DFT results

YBaLiICl$_{5}$ (P1, triclinic) by TASK (remark: doubtful) => directionally averaged hole effective mass (harmonic mean) 4.764 mₑ
La3NbO7 (Pnma), +1.2% biaxial strain in the (100) plane by GGA-PBEsol => minimum optical phonon frequency ω$_{min}$ at the Γ point (imaginary modes negative) 44.21 cm⁻¹, mean clamped-ion dielectric constant 5.009, direction-averaged n(0) 2.238
LiGeBiTe$_{3}$ (P3m1, trigonal) by GAM => directionally averaged hole effective mass (harmonic mean) 0.518 mₑ, C11 41.85 GPa, C12 20.53 GPa, C13 6.44 GPa, C33 17.32 GPa
InMn$_{2}$N (P6$_{3}$/mmc, hexagonal) by GGA-PBEsol (remark: not the ground state) => speed of sound (shear waves, polycrystal) 3.076 km/s, Debye temperature Θ$_{D}$ from the average sound velocity 446.5 K
Ag$_{3}$Ir$_{4}$ (I4/mmm, tetragonal) by GGA-PBEsol => minimum optical phonon frequency ω$_{min}$ at the Γ point (imaginary modes negative) 40.03 cm⁻¹
hexagonal Ni$_{3}$N, +1% uniaxial deformation along [1$\bar{1}$00], cell otherwise fixed by GGA-PBEsol => electronic DOS in a window of about ±0.2 eV centered on the Fermi energy 0.606 states/eV per atom, strain energy 0.969 meV atom⁻¹, uniaxial tensile stress (negative in compression) 3.167 GPa
AlBiSe (P21/m) by DFT-LDA => volume per atom 28.2 Å³ per atom
CoZnKH$_{6}$ (P312, trigonal) by HSE => calculated minimum direct energy gap 3.739 eV
GaNi$_{6}$Ti (P4/mmm, tetragonal), [100], [001] shear strain component = +3.6% by HSE => calculated E$_{gap}$ 0.00 eV
Zr$_{2}$Pr$_{2}$O$_{5}$S$_{2}$ (I4/mmm, tetragonal) by r²SCAN (remark: doubtful: the cell isn't fully relaxed) => maximum local spin moment 1.857 μB
MgCd2ZnTe4 (R3m), R3m order with 20% unlike pairs by GAM (remark: doubtful: it includes the strain energy of another functional's geometry) => formation energy from the elements -0.35 eV atom⁻¹
AlGa$_{6}$Zn (P4/mmm, tetragonal), at a pressure of 10 GPa by r²SCAN (remark: doubtful: the k-mesh, or the interpolation on it, may be too coarse) => lattice parameter a 3.920 Å, c lattice constant 7.869 Å
AlY$_{3}$Te$_{6}$ (R$\bar{3}$, rhombohedral), at a pressure of 2 GPa by HSE => lattice parameter a 7.315 Å, c lattice constant 19.91 Å, mass density 5.718 g cm⁻³, nearest-neighbor distance averaged over all atoms 2.860 Å, shortest Te nearest-neighbour distance 2.788 Å, longest Te bond length in the first coordination shell 3.060 Å
PdMoSe$_{4}$ (P2$_{1}$/c, monoclinic) by r²SCAN => incompressibility 107 GPa
Ag8Ni (I4/mmm) by vdW-DF3-opt1 => volume per atom 16.2 Å³ per atom
scheelite-type WBaO$_{4}$ (I4$_{1}$/a, tetragonal), +1% isotropic strain within the (100) plane by GGA-PBEsol => strain energy 0.484 meV atom⁻¹, average in-plane stress (tensile positive) 0.728 GPa